P7Ru12Zr2 in P-6, no. 174
functional: r²SCAN
electrons per atom (filled shells, Zr 4d): 2.9
band centre from the Fermi level (filled shells, Zr 4d): -2.69 eV
electrons per atom (filled shells, Ru 4d): 7.2
band centre from the Fermi level (filled shells, Ru 4d): -3.01 eV
electrons per atom (filled shells, P 3p): 3.3
band centre from the Fermi level (filled shells, P 3p): -5.57 eV

Rb2Tl2CdF6 in C2/m
functional: r²SCAN
electrons per atom (filled shells, Rb 4p): 6.0
band centre from the valence band top (filled shells, Rb 4p): -8.59 eV
electrons per atom (filled shells, Tl 6s): 1.8
band centre from the valence band top (filled shells, Tl 6s): -2.47 eV
electrons per atom (filled shells, Tl 6p): 0.5
band centre from the valence band top (filled shells, Tl 6p): -2.49 eV

Cu2GaMnS4 in I-42m, no. 121
functional: r²SCAN
electrons per atom (filled shells, Cu 3d): 9.6
band centre from the Fermi level (filled shells, Cu 3d): -2.11 eV
electrons per atom (filled shells, Mn 3d): 5.3
band centre from the Fermi level (filled shells, Mn 3d): -2.97 eV
electrons per atom (filled shells, Ga 4s): 1.0
band centre from the Fermi level (filled shells, Ga 4s): -8.51 eV

V2CoAl in I4/mmm
functional: r²SCAN
electrons per atom (filled shells, V 3d): 4.0
band centre from the Fermi level (filled shells, V 3d): -1.64 eV
electrons per atom (filled shells, Co 3d): 7.9
band centre from the Fermi level (filled shells, Co 3d): -2.22 eV
electrons per atom (filled shells, Al 3p): 2.6
band centre from the Fermi level (filled shells, Al 3p): -3.17 eV